formula  space group  theory  plasma frequency [eV]  rms Fermi velocity [×10⁵ m/s]  resistivity times mean free path [×10⁻¹⁶ Ω m²]  lowest plasma frequency [eV]  highest plasma frequency [eV]  resistivity times mean free path along best axis [×10⁻¹⁶ Ω m²]
Zn2GaAl9  P4/mmm  DFT (r2SCAN)  10.77  14.8  6.53  10.41  10.95  6.30
Sr2CoScAsO3  P4/nmm, No. 129  DFT (r2SCAN)  2.38  5.24  45.7  0.01  2.91  30.5
Ni5Al3Ge2  Cmcm, No. 63  DFT (r2SCAN)  4.47  5.33  14.1  2.90  6.10  8.52
SrLa14Mg  P4/mmm, No. 123  DFT (r2SCAN)  2.25  2.31  24.6  2.16  2.41  21.6